Task: estimate the GGA-PBEsol result for tetragonal WCs2OBr5 in I4mm, tetragonal.
Answer: computed bandgap 0.0 eV

Q: What does GGA-PBEsol give for a neutral Cu vacancy (next to 7 Al and 3 Cu) in ZrCu5Al7 in C2 (26-atom cell)?
A: The N(E) within ~0.4 eV of E_F is 0.270 states/eV per atom.

Q: What does CHGNet 0.3.0 (machine-learned potential) give for orthorhombic OsPuB4 (010) in Cmmm, orthorhombic (slab thickness = 14.1 Å) (remark: not the ground state)?
A: The specific surface energy is 1.3 J/m^2.

Task: estimate the r²SCAN result for tetragonal ScYAs (101) in P4/nmm, tetragonal (slab thickness = 14.4 Å).
Answer: specific surface energy 1.6 J/m^2

Q: What does GGA-PBEsol give for a Ni-for-Al substitution (site 3 of 3) in orthorhombic Al6Fe in Cmcm, orthorhombic (substituted fraction x = 1/24)?
A: The energy of substitution is -0.3 eV.

Q: What does r²SCAN give for rhombohedral Cd3MgSTe3 in R3m, rhombohedral?
A: The atomic volume is 32 Å³ per atom.

Task: estimate the r2SCAN+D4 result for an Au-for-Mg substitution in trigonal Mg2SrH6 in P-31m, trigonal (substituted fraction x = 1/6).
Answer: net μ_spin per cell 1 μ_B and max. atomic spin moment m_s 0.246 μ_B

Q: What does HISS+SOC give for tetragonal RhTa in P4/mmm, tetragonal?
A: The computed bandgap is 0.0 eV.
Measurements on RhTa (phase not stated) find a band gap of 0 eV (a metal, no gap).